DFT results

| crystal | case | functional | remark | result |
|---|---|---|---|---|
| CH₃-terminated amorphous SiO₂ (4.1 Si-CH₃ nm⁻²) | Cl atom (in Cl3Zr; bonded to Zr; one of 3 alike) of reacted ZrCl4 (split into Cl3Zr (on O) and Cl (on Si)), θ = 0.69 nm⁻² | HSE06 ΔSCF on r²SCAN+rVV10 geometries | its lab check passed, but had no case like this; one small patch, and a learned potential made the glass; other products may be lower | Cl 2p3/2 XPS binding energy referred to the vacuum level of the surface before adsorption and calibrated to a single measured peak 204.57 eV |
| bare α-Al₂O₃ (0001) substrate | Cl atom (in Cl4Mo; bonded to Mo; one of 2 alike) of the adsorbed product of the step MoCl5 → MoCl4* + Cl*, θ = 0.73 nm⁻² | PBEsol ΔSCF on r²SCAN+rVV10 geometries | its lab check passed, but had no case like this; the product may have lower forms | Cl 2p3/2 XPS binding energy referred to the vacuum level of the surface before adsorption and calibrated to a single measured peak 203.24 eV |
| bare (0001)-oriented ruthenium surface | Cl atom (in Cl2Si; bonded to Si) of reacted SiH2Cl2 (split into Cl2Si (on Ru) and 2 × H (on Ru)), θ = 0.99 nm⁻² | PBEsol ΔSCF on r²SCAN+rVV10 geometries | its lab check passed, but had no case like this; other products may be lower | BE(Cl 2p3/2) relative to the Fermi edge with single-line experimental calibration 198.86 eV |
| bare NiSi(010), in the setting Pnma, whose b is the shortest axis | Cl atom (bonded to Si of the surface) of reacted SiCl2 (split into ClSi (on Ni and Si) and Cl (on Si)), coverage 0.89 per nm² | RPBE ΔSCF on r²SCAN+rVV10 geometries | its lab check passed, but had no case like this; the thin slab distorts; the surface is metastable, as it has a lower form; other products may be lower | BE(Cl 2p3/2) relative to the Fermi edge with single-line experimental calibration 198.61 eV |
| uncovered (111) face of CoSi₂ with a terminal silicon–cobalt–silicon trilayer | Cl atom (bonded to Si and Co of the surface) of reacted ZrCl4 (split into Cl3Zr (on Co and Si) and Cl (on Co and Si)), θ = 0.91 nm⁻² | r²SCAN ΔSCF on r²SCAN+rVV10 geometries | its lab check passed, but had no case like this; other products may be lower | BE(Cl 2p3/2) relative to the Fermi edge with single-line experimental calibration 198.82 eV |
| bare (-111) surface of monoclinic ZrO₂ | Cl atom (bonded to Zr of the surface) of reacted HCl (split into Cl (on Zr) and H (on O)), θ = 0.75 nm⁻² | HSE06 ΔSCF on r²SCAN+rVV10 geometries | its lab check passed, but had no case like this; other products may be lower | Cl 2p3/2 XPS binding energy referred to the vacuum level of the surface before adsorption and calibrated to a single measured peak 203.26 eV |
| bare (111)-oriented iridium surface | Cl atom (in Cl4Ta; bonded to Ta, and to Ir of the surface; one of 3 alike) of the adsorbed product of the step TaCl5 → TaCl4* + Cl*, θ = 0.98 nm⁻² | RPBE ΔSCF on r²SCAN+rVV10 geometries | its lab check passed, but had no case like this; the product may have lower forms | BE(Cl 2p3/2) relative to the Fermi edge with single-line experimental calibration 198.72 eV |
| bare Rh(111) | Cl atom (bonded to Si, and to Rh of the surface) of intact adsorbed SiCl2, coverage 1.01 per nm² | PBEsol ΔSCF on r²SCAN+rVV10 geometries | its lab check passed, but had no case like this; at best metastable, as a reacted form is lower | BE(Cl 2p3/2) relative to the Fermi edge with single-line experimental calibration 198.75 eV |
| distorted form of the adsorbate-free c-TaN(100) surface | Cl atom (bonded to Mo, and to Ta of the surface; one of 2 alike) of intact adsorbed MoO2Cl2, θ = 0.65 nm⁻² | PBEsol ΔSCF on r²SCAN+rVV10 geometries | its lab check passed, but had no case like this; the thin slab distorts; the surface is metastable, as it has a lower form; the slab is probably too thin, so it may be 0.4 eV off | BE(Cl 2p3/2) relative to the Fermi edge with single-line experimental calibration 199.23 eV |
| bare Cu(111) | Cl atom (in Cl3MoO; bonded to Mo) of reacted MoOCl4 (split into Cl3MoO (on Cu) and Cl (on Cu)), coverage 1.14 per nm² | r²SCAN ΔSCF on r²SCAN+rVV10 geometries | its lab check passed, but had no case like this; other products may be lower; a charge-transfer final state, so the main line may lie higher | BE(Cl 2p3/2) relative to the Fermi edge with single-line experimental calibration 197.63 eV |
| bare RuAl(110) | Cl atom (in AlCl2; bonded to Al) of reacted AlCl3 (split into AlCl2 (on Ru) and Cl (on Al and Ru)), coverage 1.00 per nm² | r²SCAN ΔSCF on r²SCAN+rVV10 geometries | its lab check passed, but had no case like this; other products may be lower | BE(Cl 2p3/2) relative to the Fermi edge with single-line experimental calibration 198.44 eV |
| bare (111)-oriented aluminum surface | Cl atom (in ClH2Si; bonded to Si, and to Al of the surface) of reacted SiH2Cl2 (split into ClH2Si (on Al) and Cl (on Al)), θ = 0.91 nm⁻² | PBEsol ΔSCF on r²SCAN+rVV10 geometries | its lab check passed, but had no case like this; other products may be lower | BE(Cl 2p3/2) relative to the Fermi edge with single-line experimental calibration 199.39 eV |
| bare (0001)-oriented cobalt surface | Cl atom (bonded to 3 Co of the surface; one of 2 alike) of reacted BCl3 (split into BCl (on Co) and 2 × Cl (on Co)), θ = 1.19 nm⁻² | PBEsol ΔSCF on r²SCAN+rVV10 geometries | its lab check passed, but had no case like this; other products may be lower | BE(Cl 2p3/2) relative to the Fermi edge with single-line experimental calibration 198.70 eV |
| amorphous HfO2 with 6.7 OH per nm² | Cl atom (bonded to Zr, and to Hf of the surface; Cl-Zr 2.66 Å, Cl-surface Hf 2.68 Å) of intact adsorbed ZrCl4, coverage 0.84 per nm² | r²SCAN ΔSCF on r²SCAN+rVV10 geometries | its lab check passed, but had no case like this; one small patch, and a learned potential made the glass; a bond of the surface opens | Cl 2p3/2 XPS binding energy referred to the vacuum level of the surface before adsorption and calibrated to a single measured peak 203.01 eV |
| AlN(10-10) with one OH on each surface Al atom and one H on each surface N atom | Cl atom (no bond to the surface; accepting an H bond from N, accepting 2 H bonds from O) of reacted SiCl4 (split into Cl3Si (on O) and Cl (with no bond to the surface)), θ = 1.08 nm⁻² | r²SCAN ΔSCF on r²SCAN+rVV10 geometries | its lab check passed, but had no case like this; the surface is metastable, as it has a lower form; other products may be lower | Cl 2p3/2 XPS binding energy referred to the vacuum level of the surface before adsorption and calibrated to a single measured peak 202.26 eV |
| Mo(110), with half a layer of O in threefold hollows (2×1) | Cl atom (bonded to 3 Mo of the surface) of reacted AlCl3 (split into AlCl2 (on O) and Cl (on Mo)), coverage 0.89 per nm² | PBEsol ΔSCF on r²SCAN+rVV10 geometries | its lab check passed, but had no case like this; other products may be lower | BE(Cl 2p3/2) relative to the Fermi edge with single-line experimental calibration 199.09 eV |
| gaseous phosphorus trichloride (PCl3) | Cl atom (bonded to P; one of 3 alike), isolated molecule | HSE06 ΔSCF on r²SCAN+rVV10 geometries | - | Cl 2p3/2 XPS binding energy on the vacuum scale with single-line experimental calibration 206.40 eV; Cl 2p3/2 core-electron binding energy shift (ΔCEBE) relative to Cl bound to H in an isolated HCl molecule -0.99 eV |
| gaseous germanium dichloride (GeCl2) | Cl atom (bonded to Ge; one of 2 alike), isolated, in vacuum | PBEsol ΔSCF on r²SCAN+rVV10 geometries | - | Cl 2p3/2 XPS binding energy on the vacuum scale with single-line experimental calibration 205.68 eV; Cl 2p3/2 core-electron binding energy shift (ΔCEBE) relative to Cl bound to H in an isolated HCl molecule -1.71 eV |
| (2×1)-reconstructed Si(100) surface with each dimer atom capped by one H | Cl atom (bonded to Si of the surface) of reacted PCl3 (split into Cl2P (on Si) and Cl (on Si)), θ = 0.85 nm⁻² | PBEsol ΔSCF on r²SCAN+rVV10 geometries | its lab check passed, but had no case like this; other products may be lower | Cl 2p3/2 XPS binding energy referred to the vacuum level of the surface before adsorption and calibrated to a single measured peak 203.90 eV |
| β-Si₃N₄ (10-10) surface without adsorbates | Cl atom (bonded to Si of the surface; one of 2 alike) of reacted HfCl4 (split into Cl2Hf (on N and Si) and 2 × Cl (on Si)), θ = 0.76 nm⁻² | r²SCAN ΔSCF on r²SCAN+rVV10 geometries | its lab check passed, but had no case like this; other products may be lower | Cl 2p3/2 XPS binding energy referred to the vacuum level of the surface before adsorption and calibrated to a single measured peak 205.41 eV |
| bare TiN(100) surface | Cl atom (bonded to Si, and to Ti of the surface; one of 3 alike) of intact adsorbed SiHCl3, θ = 0.86 nm⁻² | RPBE ΔSCF on r²SCAN+rVV10 geometries | its lab check passed, but had no case like this; at best metastable, as a reacted form is lower | BE(Cl 2p3/2) relative to the Fermi edge with single-line experimental calibration 199.78 eV |
| OH-terminated GaN(0001) with H₂O replacing OH on one in four of the top Ga atoms | Cl atom (in Cl3Hf; bonded to Hf; accepting an H bond from O; one of 3 alike) of the adsorbed product of the step O-H* + HfCl4 → O-HfCl3* + HCl, θ = 0.95 nm⁻² | PBEsol ΔSCF on r²SCAN+rVV10 geometries | its lab check passed, but had no case like this; the slab has an unscreened polarization field; the surface is metastable, as it has a lower form; the slab's own field lowers the top's lines by roughly 0.2 eV against the substrate's; the product may have lower forms | Cl 2p3/2 XPS binding energy referred to the vacuum level of the surface before adsorption and calibrated to a single measured peak 203.40 eV |
| a-InGaZnO₄ functionalized with OH at 6.9 groups/nm² | Cl atom (in Cl4Ta; bonded to Ta) of reacted TaCl5 (split into Cl4Ta (on In and O) and Cl (on Ga)), θ = 0.86 nm⁻² | r²SCAN ΔSCF on r²SCAN+rVV10 geometries | its lab check passed, but had no case like this; one small patch, and a learned potential made the glass; the surface is metastable, as it has a lower form; other products may be lower | Cl 2p3/2 XPS binding energy referred to the vacuum level of the surface before adsorption and calibrated to a single measured peak 202.96 eV |
| (2×1)-reconstructed Ge(100) surface with each dimer atom capped by one Cl | surface Cl atom (bonded to Ge; level with the surface's top heavy atom; one of 8 alike) | HSE06 ΔSCF on r²SCAN+rVV10 geometries | - | Cl 2p3/2 XPS binding energy on the vacuum scale with single-line experimental calibration 204.37 eV |
| clean C54-TiSi₂(001) | Cl atom (bonded to 2 Ti of the surface) of reacted HCl (split into Cl (on Ti) and H (on Si and Ti)), θ = 0.64 nm⁻² | PBEsol ΔSCF on r²SCAN+rVV10 geometries | its lab check passed, but had no case like this; the thin slab distorts; the surface is metastable, as it has a lower form; includes a rearrangement of the slab; other products may be lower | BE(Cl 2p3/2) relative to the Fermi edge with single-line experimental calibration 198.81 eV |